[r²SCAN] LiGa6Si (space group R-3m): crystallographic density Dx = 4.71 g/cm^3, signed distance to the hull of all other phases (positive above) = 25 meV/atom, cohesive energy Ec = 3.02 eV atom⁻¹
[r2SCAN, Reuss's bound at 300 K] Cu2MgHfO4 (space group P2/m): BR (300 K, r2SCAN) = 125.8 GPa
[vdW-DF-cx] Ca4Zn2Te3 (space group P-3m1): volume = 28.1 Å3/atom
[r²SCAN] Na7LuSeS (space group R-3m): volume = 33.2 Å3/atom
[PBEsol+U] NaFe3(SO4)2(OH)6 (space group C2) (remark: without LO-TO splitting): ω_max(Γ) = 3385 1/cm
[TASK] chalcopyrite GaAlAs2: calculated band gap = 2.44 eV
[the RPA on the rivals' mixture (on r2SCAN's orbitals)] Pd2HfS6 (space group R-3m): RPA energy relative to competing phases = 104 meV/atom
[full matrix elements in PBEsol, on HSE06's bands] MgCd3Te4 (space group P-43m): full-matrix-element hole mobility = 76 cm²/Vs